## Sr3HfSnO7 (I4mm), +0.75% biaxial strain in the (001) plane
revPBE results
direction-averaged hole mass m_h (harmonic mean): 1.380 m0

## CsZnF3 (Pm-3m)
LDA+U results
remark: doubtful
direction-averaged hole mass m_h (harmonic mean): 1.397 m0